{"formula": "Al₂S₃", "sg": "R3̄c, no. 167", "case": "+2% biaxial strain in the (0001) plane", "xc": "SevenNet-l3i5 (machine-learned potential)", "frequency of the lowest Γ-point optical mode (negative values denote imaginary frequencies) [cm^-1]": 160.1}